Simulation summary

crystal & symmetry & functional & result \\
\hline
BaCaVF6 & P-31c & HSE06 & computed minimum vertical gap between the valence and conduction bands 3.26 eV \\
Tl2HgPaBr6 & P1 & r2SCAN+rVV10 & energy above the convex hull 80 meV per atom; E$_{coh}$ 3.30 eV/atom; mass density 6.08 g/cm3; heat of formation with spin-orbit effects included -1.139 eV/atom \\
MgSc$_{2}$La$_{5}$ & I4mm, #107 & r2SCAN & absorption cross section per particle volume (C$_{abs}$/V) for a small sphere immersed in water, 400 to 700 nm 15 μm²/μm³; absorption cross section per particle volume (C$_{abs}$/V) for a small sphere immersed in water, 700 to 1350 nm 3.2 μm²/μm³ \\
Pt$_{4}$Tm$_{3}$ & R-3, #148 & r2SCAN & density of states at the Fermi level with spin-orbit coupling 0.35 per eV per atom \\
CeSeS & Immm, #71 & HSE06 & highest Ce on-site moment magnitude within atom-centered spheres 0.91 μ_B \\
KU$_{2}$P$_{3}$O$_{12}$ & R-3c, #167 & r2SCAN+U & elastic modulus c$_{11}$ 118 GPa; elastic modulus c$_{12}$ 66.0 GPa; elastic modulus c$_{13}$ 59.1 GPa; elastic modulus c$_{33}$ 100 GPa; elastic modulus c$_{44}$ 34.5 GPa; elastic modulus c$_{14}$ -5.7 GPa \\
UNaI$_{4}$ & C2/m, #12 & r2SCAN+rVV10 & hole effective mass along the b axis 2.4 m₀ \\
AgBCl$_{4}$ & P-42c, #112 & r2SCAN+rVV10 & heat of formation -0.95 eV/atom \\
AuPdZrMg & F-43m, #216 & r2SCAN & 4d orbital population per Zr atom (occupied states) 3.2; centre of gravity of the occupied Zr 4d states with respect to the Fermi energy -2.55 eV; 4d orbital population per Pd atom (occupied states) 9.4; centre of gravity of the occupied Pd 4d states with respect to the Fermi energy -3.33 eV; 5d orbital population per Au atom (occupied states) 9.6; centre of gravity of the occupied Au 5d states with respect to the Fermi energy -5.42 eV \\
NpUSr$_{2}$N$_{6}$ & C2/m, #12 & r2SCAN & absorption cross section per particle volume (C$_{abs}$/V) for a small sphere immersed in water, 400 to 700 nm 13 μm²/μm³; absorption cross section per particle volume (C$_{abs}$/V) for a small sphere immersed in water, 700 to 1350 nm 5.6 μm²/μm³ \\
Co$_{8}$HfMg$_{3}$ & P3m1, #156 & r2SCAN & heat of formation -0.07 eV/atom \\
Ni$_{3}$Hf$_{2}$As$_{3}$ & Pnma, #62 & r2SCAN & 4p orbital population per As atom (occupied states) 3.8; centre of gravity of the occupied As 4p states with respect to the Fermi energy -4.85 eV \\